formula  space group  functional  remark  maximum atomic magnetic moment μ_max [μ_B]  saturation magnetization [T]  magnitude of the spin polarisation of the Fermi-level density of states [%]  energy by which FM order is favored over the best competing order [meV per magnetic atom]
tetragonal ThTiSi  I4/mmm  r2SCAN  -  0.99  0.00  0.00  -5
Mn12CP23  P1  r2SCAN  the magnetic order is undecided  2.73  0.00  0.00  -79